Ag₂Ga₂SSe₃ (C2) was studied in N12, where its volume equals 23.6 Å³/atom.

Within DFT (r2SCAN), HfRuRhAl (F4̄3m) is found to have a volume of 15.1 Å³/atom.

Within SOGGA11, Ta3GaC2 (P63/mmc) is found to have a volume of 13.6 Å³/atom.

Within OFR2, TiTa₂V₃N₆ (P3m1) is found to have a volume of 9.5 Å³/atom.

Pd6GeSi2 (P-6) was studied in DFT-PBEsol, where its volume equals 14.2 Å³/atom.

TaRh (P21/m) was studied in SG4, where its volume equals 15.6 Å³/atom.

Within DFT (LDA), CuCNSe (R3m) is found to have a volume of 18.4 Å³/atom.

In₃PS₃ (Cm) was studied in AM05, where its volume equals 27.1 Å³/atom.

La₂Sc₃P₄As (Imm2) (+0.8% (010) biaxial strain) was studied in hybrid DFT (HSE06), where its volume equals 23.0 Å³/atom.

Within DFT (LDA), LiSnAs (R-3m) (-2% biaxial strain in the (10-10) plane) is found to have a volume of 20.5 Å³/atom.

Within DFT (LDA), Mo₂RhCu (Pmmm) is found to have a volume of 13.6 Å³/atom.

ordered Ga₀.₂₅Al₀.₇₅N (R3m) (pressure: 4 GPa) was studied in DFT (r2SCAN), where its volume equals 10.5 Å³/atom.

Hg₂Zn₃S₂Te₃ (R3m) (-1% (101̄0) biaxial strain) was studied in PET-OMat-S (machine-learned potential), where its volume equals 28.1 Å³/atom.

Within hybrid DFT (HSE06), RbLi₂ScAs₂ (P3̄m1) is found to have a volume of 22.4 Å³/atom.

MgCdPb₂N₄ (I4̄) was studied in DFT-PBEsol, where its volume equals 15.9 Å³/atom.

ScIn₃GaN₅ (R3m) (-2.25% (0001) biaxial strain) was studied in HISS, where its volume equals 13.7 Å³/atom.

In₂AlAs₂Sb (P3m1) was studied in DFT (LDA), where its volume equals 27.8 Å³/atom.

Hf₄Cr (I4/m) was studied in HSEsol, where its volume equals 19.9 Å³/atom.

Within DFT (r2SCAN), Sr₂Ir₂CdSi (P4mm) is found to have a volume of 24.5 Å³/atom.

CaY₂O₄ (Cmcm) was studied in r²SCAN+D3(BJ), where its volume equals 13.9 Å³/atom.

Ti₃PtZn₂ (P4mm) was studied in DFT (LDA), where its volume equals 14.8 Å³/atom.

Within DFT-PBEsol, NaLi₂Ag₃C₆ (R32) is found to have a volume of 17.7 Å³/atom.

Hg4S3Se (I4/mmm) was studied in MS-PBEl, where its volume equals 21.9 Å³/atom.

ordered Cd₀.₈Zn₀.₂Se (I4̄m2) was studied in Stillinger-Weber (force field), where its volume equals 26.6 Å³/atom.

Within revTPSS, ordered AlP₀.₅As₀.₅ (R3̄m) (+1.6% (0001) biaxial strain) is found to have a volume of 17.3 Å³/atom.

Within hybrid DFT (HSE06), In₂Al₃GaAs₄P₂ (Cm) (pressure: 1 GPa) is found to have a volume of 23.5 Å³/atom.

Within PET-OMAD-S (machine-learned potential), ordered Mg₀.₅Cd₀.₅Se (P4/mmm) is found to have a volume of 21.5 Å³/atom.

Within PET-MAD-S 1.6 (machine-learned potential), V₄WRu (Cmmm) (-2% (001) biaxial strain) is found to have a volume of 13.5 Å³/atom.

Within HISS+SOC, TaWMoP₃ (R3) is found to have a volume of 14.5 Å³/atom.

SrMgZnAl (F-43m) (at 1.5 GPa) was studied in DFT (LDA), where its volume equals 21.2 Å³/atom.

ZnHfS₂O (Cc) was studied in r²SCAN+D3(BJ)-ATM, where its volume equals 17.3 Å³/atom.

HfPd₅ (Cmmm) was studied in DFT (r2SCAN), where its volume equals 15.6 Å³/atom.